Compound	Case	Functional	Remark	Result
Cl-terminated Si(001)-(2×1) with one subsurface Ge atom directly below the reaction site	reaction H2(g) + Cl* → H* + HCl(g) (exchange with a surface group; the two bonds swap partners) at a surface Si atom, surface supercell of 2.36 nm²	transition-state theory on HSE06-D3(BJ)//r2SCAN+rVV10	not checked against measurements	log10 of the rate of crossing the barrier in s⁻¹ (from the gas at 1 Torr, per free site, 400 °C) -10.7; log10 of the rate of crossing the barrier in s⁻¹ (from the gas at 1 Torr, per free site, 600 °C) -7.2; log10 of the rate of crossing the barrier in s⁻¹ (from the gas at 1 Torr, per free site, 800 °C) -5.1; log10 of the rate of crossing the barrier in s⁻¹ (from the gas at 1 Torr, per free site, 1000 °C) -3.6
Si(110)-H surface	reaction SiHCl3(g) + H* → SiHCl2* + HCl(g) (exchange with a surface group; the two bonds swap partners) at a surface Si atom, surface supercell of 1.25 nm²	transition-state theory on HSE06-D3(BJ)//r2SCAN+rVV10	not checked against measurements	log10 of the rate of crossing the barrier in s⁻¹ (from the gas at 1 Torr, per free site, 400 °C) -13.6; log10 of the rate of crossing the barrier in s⁻¹ (from the gas at 1 Torr, per free site, 600 °C) -10.0; log10 of the rate of crossing the barrier in s⁻¹ (from the gas at 1 Torr, per free site, 800 °C) -7.6; log10 of the rate of crossing the barrier in s⁻¹ (from the gas at 1 Torr, per free site, 1000 °C) -6.0; log10 of the rate constant of crossing the barrier in s⁻¹ (from the adsorbed state, 400 °C) -5.1; log10 of the rate constant of crossing the barrier in s⁻¹ (from the adsorbed state, 600 °C) -1.1
Ge(111)-Br surface	reaction H2(g) + Br* → H* + HBr(g) (exchange with a surface group; the two bonds swap partners) at a surface Ge atom, surface supercell of 1.25 nm²	transition-state theory on HSE06-D3(BJ)//r2SCAN+rVV10	not checked against measurements; a higher saddle may lie on the way	log10 of the rate of crossing the barrier in s⁻¹ (from the gas at 1 Torr, per free site, 300 °C) -14.7; log10 of the rate of crossing the barrier in s⁻¹ (from the gas at 1 Torr, per free site, 400 °C) -11.9; log10 of the rate of crossing the barrier in s⁻¹ (from the gas at 1 Torr, per free site, 500 °C) -9.8
amorphous SiO₂ with an areal fluorine density of 4.1 atoms/nm²	etch step (*O)SiF3 + HCl(g) → *OH + SiClF3(g) (HCl breaking the last Si-O back bond; once the site has reacted with 1 HF), reaction site: Si, initial bonds to F: 1.56, 1.57 and 1.57 Å, to O: 1.61 Å, bond broken: 1.61 Å, cell area: 1.45 nm²	transition-state theory on rev-vdW-DF2//r2SCAN+rVV10	r2SCAN+rVV10 missed its lab check on barriers; one patch of a glass that a learned potential made; one site of one small amorphous model; the surface is metastable, as it has a lower form	log10 of the rate of crossing the barrier in s⁻¹ (from the gas at 1 Torr, per free site, 25 °C) -15.6; log10 of the rate of crossing the barrier in s⁻¹ (from the gas at 1 Torr, per free site, 250 °C) -7.9; log10 of the rate of crossing the barrier in s⁻¹ (from the gas at 1 Torr, per free site, 600 °C) -3.7; log10 of the rate constant of crossing the barrier in s⁻¹ (from the adsorbed state, 25 °C) -8.7
(0001̄) surface of 4H-SiC with H adsorbed on the remaining sites	reaction H(g) + F* → HF(g) (abstraction by a radical) at a surface C atom, an adjacent carbon terminated by hydrogen, lateral cell area 0.98 nm²	transition-state theory on HSE06-D3(BJ)//r2SCAN+rVV10 with a CCSD(T) cluster correction	r2SCAN+rVV10 missed its lab check on barriers	log10 of the rate of crossing the barrier in s⁻¹ (from the gas at 1 Torr, per free site, 1100 °C) 3.3; log10 of the rate of crossing the barrier in s⁻¹ (from the gas at 1 Torr, per free site, 1350 °C) 3.7; log10 of the rate of crossing the barrier in s⁻¹ (from the gas at 1 Torr, per free site, 1600 °C) 4.1
β-Si₃N₄(0001) slab with 6.0 NH₂ and 6.0 NH surface sites per nm²	reaction N-SiH2I* + H → N-SiH2* + HI (ligand's removal by a hydrogen atom; following N-H* + SiH2I2 → N-SiH2I* + HI; the grafted Si is bonded to one NH of the surface), simulation cell of area 1.50 nm²	transition-state theory on r2SCAN+rVV10	not checked against measurements; the products lie above the transition state; the saddle may be that of another motion	log10 of the rate of crossing the barrier in s⁻¹ (from the gas at 1 Torr, per free site, 100 °C) 4.7; log10 of the rate of crossing the barrier in s⁻¹ (from the gas at 1 Torr, per free site, 200 °C) 5.0; log10 of the rate of crossing the barrier in s⁻¹ (from the gas at 1 Torr, per free site, 300 °C) 5.2; log10 of the rate of crossing the barrier in s⁻¹ (from the gas at 1 Torr, per free site, 400 °C) 5.4; log10 of the rate constant of crossing the barrier in s⁻¹ (from the adsorbed state, 100 °C) 10.0; log10 of the rate constant of crossing the barrier in s⁻¹ (from the adsorbed state, 200 °C) 10.7